{"compound": "BiSe2", "space_group": "C2/m", "method": "HSE06", "calculated least direct gap [eV]": 1.30, "calculated band gap with spin-orbit coupling [eV]": 0.70}
{"compound": "CuZn2GaTe4", "space_group": "I-42m", "method": "HSE06", "calculated least direct gap [eV]": 1.77, "calculated band gap with spin-orbit coupling [eV]": 1.51}
{"compound": "LaGeSe3", "space_group": "P21/c", "method": "r2SCAN+rVV10", "calculated least direct gap [eV]": 1.97}
{"compound": "Ho5V2O12", "space_group": "C2/m, #12", "method": "HSE06", "remark": "4f levels left out", "calculated least direct gap [eV]": 1.91}
{"compound": "SrV3O9", "space_group": "C222_1, #20", "method": "HSE06", "calculated least direct gap [eV]": 1.57}
{"compound": "InP3O9", "space_group": "Cc, #9", "method": "HSE06", "calculated least direct gap [eV]": 6.67}
{"compound": "Cu2ZnGeTe3S", "space_group": "Cm, #8", "method": "HSE06", "calculated least direct gap [eV]": 0.72, "density [g/cm³]": 5.62, "energy above competing phases [meV/atom]": 43}
{"compound": "CaZrGeO5", "space_group": "P-1, #2", "method": "HSE06", "calculated least direct gap [eV]": 5.69, "density [g/cm³]": 4.42, "energy above competing phases [meV/atom]": 5}
{"compound": "Li3GaF6", "space_group": "R3, #146", "method": "HSE06", "calculated least direct gap [eV]": 9.46}
{"compound": "Li3ScBr6", "space_group": "C2", "method": "HSE06", "calculated least direct gap [eV]": 4.55, "calculated band gap with spin-orbit coupling [eV]": 4.34}
{"compound": "TlAsSe3", "space_group": "P2_1, #4", "method": "HSE06+D3", "calculated least direct gap [eV]": 1.65, "calculated band gap with spin-orbit coupling [eV]": 1.54, "density [g/cm³]": 6.12, "energy above competing phases [meV/atom]": 16}
{"compound": "Zr2TiSiO8", "space_group": "P2", "method": "HSE06", "calculated least direct gap [eV]": 4.37}